We ran HSE06 on the (010) face of orthorhombic TaZrCrC3 (#44) (slab thickness = 6.7 Å) and found that its work function is 4.0 eV.
We ran HISS on the (100) face of tetragonal Zn2Cu4Y (#139) (slab thickness = 9.5 Å) and found that its work function is 4.1 eV.
When the (10-10) face of hexagonal GaCo3Mg2 (#194) (slab thickness = 4.2 Å) is calculated with HSE06 (remark: doubtful), the work function is 3.2 eV.
When the (10-10) face of hexagonal ZrPo (#194) (slab thickness = 6.5 Å) is calculated with BLYP, the work function is 3.2 eV.
We ran HSE03 on the (100) face of tetragonal Al3TiN4 (#139) (slab thickness = 8.2 Å) and found that its work function is 1.9 eV.
We ran HSE06 on the (11-20) face of hexagonal ordered Hf0.25Zr0.5Ti0.25N (#187) (slab thickness = 4.6 Å) and found that its work function is 3.6 eV.
When the (001) face of monoclinic CrMo4V8 (#12) (slab thickness = 9.1 Å) is calculated with WC, the work function is 3.5 eV.
We ran mBEEF on the (101) surface of PtTe (P42/mmc) (13.6 Å film) and found that its work function is 5.1 eV.
When the (101) face of tetragonal Rh2CsAs2 (#139) (slab thickness = 7.7 Å) is calculated with vdW-DF, the work function is 3.6 eV.
When the (100) face of tetragonal InAg3 (#139) (slab thickness = 6.2 Å) is calculated with HSE06, the work function is 4.1 eV.
When the (110) surface of BaSrAgBi (F-43m) (8.6 Å film) is calculated with LDA (remark: doubtful), the work function is 2.7 eV.
When the (010) face of monoclinic Ti2FeSi2 (#12) (slab thickness = 7.5 Å) is calculated with r²SCAN, the work function is 4.4 eV.
We ran PBEsol on a film, in (100) orientation, of SnZnCo (~10 Å thick, indexed on the ordered crystal's axes, outermost Co replaced by Fe) and found that its work function is 4.4 eV.
When the (11-20) face of hexagonal InAuHf (#187) (slab thickness = 11.7 Å) is calculated with BEEF-vdW, the work function is 4.5 eV.
When the (110) face of tetragonal MoW2ZrN2 (#99) (slab thickness = 6.4 Å) is calculated with HSE06, the work function is 3.9 eV.
When the (100) face of tetragonal Pd7YSi2 (#139) (slab thickness = 6.0 Å) is calculated with HSE12, the work function is 4.4 eV.
When the (10-10) face of hexagonal Bi2Ti6P (#189) (slab thickness = 12.5 Å) is calculated with HSE06, the work function is 4.0 eV.
We ran r²SCAN on the (001) face of triclinic Mo9Ta2 (#2) (slab thickness = 13.6 Å) and found that its work function is 3.7 eV.
When the (0001) face of rhombohedral Pd3Pt2Y (#166) (slab thickness = 14.0 Å) is calculated with r²SCAN+SOC, the work function is 4.2 eV.
We ran GAM on a film, in (10-10) orientation, of AuPd2Sc3Mg3 (~12 Å thick, indexed on the ordered crystal's axes, outermost Mg replaced by Cd) and found that its work function is 3.5 eV.
We ran r²SCAN+rVV10 on a nanosheet of monoclinic SnNiTiS3 (#11) (2 ML) and found that its work function is 4.1 eV.
When the (10-10) face of hexagonal CuAu2 (#189) (slab thickness = 13.0 Å) is calculated with r²SCAN+D3(BJ), the work function is 4.9 eV.
We ran r²SCAN+SOC on the (100) face of tetragonal Sn2IrRhBa (#129) (slab thickness = 4.6 Å) and found that its work function is 3.3 eV.
When the (110) surface of Ag4Al (I4/m) (4.5 Å film) is calculated with PBEsol, the work function is 4.1 eV.
When the (110) face of tetragonal RhRuHf2 (#123) (slab thickness = 4.5 Å) is calculated with BLYP, the work function is 3.3 eV.
When the (10-10) face of hexagonal Pd2YSb (#194) (slab thickness = 11.7 Å) is calculated with vdW-DF2, the work function is 4.0 eV.
We ran PBEsol on the (110) face of tetragonal Pd3Hf5 (#123) (slab thickness = 9.1 Å) and found that its work function is 3.9 eV.
We ran AM05 on the (11-20) face of trigonal Al3CuPt (#156) (slab thickness = 6.3 Å) and found that its work function is 4.4 eV.
We ran PBEsol on the (110) face of tetragonal ordered Mg0.5Zn0.5Hf0.5Zr0.5 (#99) (slab thickness = 6.5 Å) and found that its work function is 3.7 eV.
We ran optPBE-vdW on the (100) face of orthorhombic Zn3Zr2 (#43) (slab thickness = 6.9 Å) and found that its work function is 3.9 eV.
We ran r²SCAN on a film, in (110) orientation, of RhW (film thickness ~8 Å, {100}-oriented with respect to the parent cubic axes, Ni in place of the outermost Rh) and found that its work function is 4.3 eV.
We ran PBEsol on the (110) face of tetragonal Ni3PtCo (#107) (slab thickness = 3.6 Å) and found that its work function is 5.3 eV.